Computed values

At the DFT-r2SCAN level, BaPd2H4 (I41/a) shows a 450 nm reflectance of 28 %, a 550 nm reflectance of 30 %, a 633 nm reflectance of 42 % and a 650 nm reflectance of 44 %.

At the DFT-r2SCAN level, cubic Y$_{12}$Cu$_{6}$In (#204) shows a Bader partial charge averaged over Cu sites of -1.87 e and a Bader partial charge averaged over In sites of -2.65 e.

At the DFT-r2SCAN level, tetragonal NbRuPtZn (#119) shows a density of states at the Fermi level with spin-orbit coupling of 0.35 per eV per atom and a cohesive energy with SOC of 5.27 eV/atom.

At the r²SCAN+rVV10 level, cubic Eu$_{3}$InO (#221) shows a CIE L* of 73, a CIE a* of -6, a CIELAB yellow-blue coordinate b* of 3 and a C* (CIELAB color) of 7.

At the r²SCAN+rVV10 level, AlCu₂Te₄Zn (I4̄2m) (remark: metallic, and in good metals electrons carry most of the heat) shows a bulk/shear modulus ratio of 3.11, a longitudinal acoustic velocity of 3.81 km s⁻¹, a sound velocity v$_{T}$ (shear mode) of 1.81 km s⁻¹, an average sound velocity of 2.04 km s⁻¹, a Debye temperature θ$_{D}$ of 203 K and a minimum lattice thermal conductivity κ$_{min}$ of 0.46 W/(m·K).

At the DFT-r2SCAN level, monoclinic Al$_{2}$VS$_{4}$ (#12) shows a mean atomic volume of 17.3 Å3/atom.

According to DFT-r2SCAN, monoclinic Ga$_{2}$SeS$_{2}$ (#9) has an average Bader volume of Ga of 13.2 Å^3, an average Bader volume of Se of 32.8 Å^3 and an average Bader volume of S of 27.9 Å^3.

At the DFT-r2SCAN level, orthorhombic Hf$_{2}$RhPt (#63) shows a density of states at the Fermi level with spin-orbit coupling of 0.42 per eV per atom and a cohesive energy with SOC of 6.68 eV/atom.

According to DFT-r2SCAN, orthorhombic Ba$_{2}$Pt$_{2}$Ag (#71) has a Ba 5d PDOS at E$_{F}$ (states/eV/Ba atom) of 0.31, a Pt 5d PDOS at E$_{F}$ (states/eV/Pt atom) of 0.17 and an Ag 4d PDOS at E$_{F}$ (states/eV/Ag atom) of 0.037.

According to DFT-r2SCAN, tetragonal Hf$_{2}$Pd$_{9}$Ga (#123) has a ΔH$_{f}$ of -0.77 eV/atom.

According to DFT-r2SCAN, tetragonal Ta$_{4}$CoSi (#124) has a mean atomic volume of 15.8 Å3/atom.

According to DFT-r2SCAN, La2Ni4Ge3P (P-4m2) has an average Bader volume of La of 20.2 Å^3, an average Bader volume of Ni of 14.0 Å^3, an average Bader volume of Ge of 17.8 Å^3 and an average Bader volume of P of 17.4 Å^3.

At the DFT-r2SCAN level, orthorhombic La$_{3}$CuGe$_{2}$ (#62) shows a Bader partial charge averaged over La sites of 1.27 e, a Bader partial charge averaged over Cu sites of -0.59 e and a Bader partial charge averaged over Ge sites of -1.61 e.

At the DFT-r2SCAN level, hexagonal Mg$_{4}$RhIrGe$_{2}$ (#187) shows an average imaginary part of the interband relative permittivity (800–2500 nm) of 14.

According to DFT-r2SCAN, cubic NbMn$_{4}$Ga (#216) has a σ$_{abs}$/V for a small spherical nanoparticle in water at λ = 400–700 nm of 11 μm²/μm³ and a σ$_{abs}$/V for a small spherical nanoparticle in water at λ = 700–1350 nm of 3.0 μm²/μm³.

According to DFT-r2SCAN, A15 Ta3Au (Pm-3n) has a CIE L* of 83, a CIE a* of -4, a CIELAB yellow-blue coordinate b* of 3 and a C* (CIELAB color) of 5.

According to DFT-r2SCAN, monoclinic Y$_{8}$Ag$_{2}$Ga (#12) has an Y 4d PDOS per atom integrated over occupied states of 2.1, a band center ε_4d − E$_{F}$ of occupied Y states of -1.19 eV, an Ag 4d PDOS per atom integrated over occupied states of 9.7, a band center ε_4d − E$_{F}$ of occupied Ag states of -5.28 eV, a Ga 4s PDOS per atom integrated over occupied states of 1.2 and a band center ε_4s − E$_{F}$ of occupied Ga states of -6.35 eV.

According to DFT-r2SCAN, tetragonal TiTa$_{2}$B$_{2}$ (#127) has a real permittivity ε′ at 633 nm of 7.5 and an imaginary relative permittivity (2nk) at 633 nm of 22.

According to r²SCAN+U, Mn2ZrO6 (C2/m) has an energy above the hull (EAH) of 76 meV/atom and a theoretical density of 5.04 g/cm³.

According to DFT-r2SCAN, Cu2In (Fd-3m) has a 450 nm reflectance of 71 %, a 550 nm reflectance of 69 %, a 633 nm reflectance of 73 % and a 650 nm reflectance of 75 %.

According to r²SCAN + SOC, hexagonal BaGa(BO$_{3}$)F$_{2}$ (#176) has a valence-band spin splitting of 0.00 meV, a k-linear spin-splitting coefficient of the valence band of 0.00 eV Å, a magnitude of the conduction-band spin splitting of 0.00 meV and a conduction-band spin-splitting coefficient α of 0.00 eV Å.

At the r²SCAN+rVV10 level, monoclinic Cs$_{2}$PaI$_{2}$Br$_{4}$ (#12) shows a magnetic moment per atom of 0.11 μB per atom.

At the DFT-HSE06 level, NaNpSe2 (R-3m) shows a theoretical energy band gap of 1.21 eV.

At the DFT-r2SCAN level, Sc4Ir3Ag (P4/mmm) (remark: metallic, and in good metals electrons carry most of the heat) shows a bulk/shear modulus ratio of 2.10, a longitudinal acoustic velocity of 4.69 km s⁻¹, a sound velocity v$_{T}$ (shear mode) of 2.53 km s⁻¹, an average sound velocity of 2.83 km s⁻¹, a Debye temperature θ$_{D}$ of 325 K and a minimum lattice thermal conductivity κ$_{min}$ of 0.81 W/(m·K).

According to r²SCAN shifted to the HSE06 gap, tetragonal LaAg$_{2}$BiO$_{2}$Se$_{2}$ (#99) has a refractive index for 589 nm light polarised normal to the c axis of 3.10 and a refractive index n in the crystallographic c direction at λ = 589 nm of 3.21.

At the DFT-r2SCAN level, tetragonal MgHf$_{12}$In$_{3}$ (#123) shows a CIE L* of 81, a CIE a* of 0.00, a CIELAB yellow-blue coordinate b* of 5 and a C* (CIELAB color) of 5.

According to DFT-r2SCAN, tetragonal NbNi$_{2}$Ir (#123) has an imaginary part of the interband dielectric function at 0.5 eV of 27, an imaginary part of the interband dielectric function at 0.75 eV of 40, an imaginary part of the interband dielectric function at 1 eV of 34, an imaginary part of the interband dielectric function at 1.25 eV of 45, an imaginary part of the interband dielectric function at 1.5 eV of 45 and an imaginary part of the interband dielectric function at 2 eV of 54.

At the DFT-r2SCAN level, orthorhombic Sr$_{2}$NiH$_{4}$ (#59) shows a CBM effective mass of 0.96 m_e.

According to DFT-r2SCAN, monoclinic LaTiNbO$_{6}$ (#5) has a zz component of the Ti electric-field-gradient tensor in its principal axis system of -2.75 ×10²¹ V/m², an EFG asymmetry parameter η at the Ti site of 0.65, a size of the Ti NMR quadrupolar coupling C$_{Q}$ of 16.4 MHz, a frequency of the uppermost Ti NQR line of 3.36 MHz, a zz component of the Nb electric-field-gradient tensor in its principal axis system of 4.73 ×10²¹ V/m² and an EFG asymmetry parameter η at the Nb site of 0.74.

At the DFT-r2SCAN level, tetragonal ScIr$_{2}$Si$_{2}$ (#129) shows a plasma frequency of 3.91 eV, a Fermi velocity v$_{F}$ (rms) of 4.72 ×10⁵ m/s, a λ × ρ$_{0}$ of 16.0 ×10⁻¹⁶ Ω m², a smallest principal plasma frequency of 2.32 eV, a ħω_p (max) of 4.50 eV and a ρλ product along the best axis of 12.3 ×10⁻¹⁶ Ω m².

According to DFT-r2SCAN, orthorhombic Rb$_{2}$KNpO$_{5}$ (#71) has an average Bader volume of Rb of 26.1 Å^3, an average Bader volume of K of 21.6 Å^3, an average Bader volume of Np of 13.1 Å^3 and an average Bader volume of O of 16.9 Å^3.

At the r²SCAN+rVV10 level, monoclinic TlAsO$_{2}$ (#9) shows an As 4p PDOS per atom integrated over occupied states of 1.8, a band center ε_4p − E$_{VBM}$ of occupied As states of -3.75 eV, an O 2p PDOS per atom integrated over occupied states of 4.9 and a band center ε_2p − E$_{VBM}$ of occupied O states of -3.04 eV.